First-principles data

Task: estimate the DFT-r2SCAN result for an O atom (bonded to 2 In, 1 Ga and 1 Zn; 3.13 Å from the defect) at an O vacancy (charge +2; the missing O was bonded to 2 In and 1 Zn; nearest metals In at 2.2 Å, Zn at 2.3 Å, In at 2.4 Å, Ga at 3.2 Å and In at 3.5 Å) in low-density amorphous InGaZnO₄ (4.75 g/cm³) (remark: such values missed their lab check; a learned potential made the glass; includes a lasting rearrangement of the glass).
Answer: ¹⁷O quadrupolar coupling constant C_Q 3.28 MHz and quadrupole asymmetry parameter η 0.36

Task: estimate the DFT-r2SCAN result for an O atom (bonded to 1 In and 2 Ga; 2.95 Å from the defect) at interstitial H (charge +1; as a hydroxyl; nearest metals Zn at 2.4 Å, Zn at 2.5 Å, In at 2.6 Å, Zn at 2.7 Å and Zn at 3.0 Å) in amorphous InGaZnO_x (In/Ga/Zn molar ratio 1/3/2) (remark: such values missed their lab check; a learned potential made the glass).
Answer: ¹⁷O quadrupolar coupling constant C_Q 5.26 MHz and quadrupole asymmetry parameter η 0.86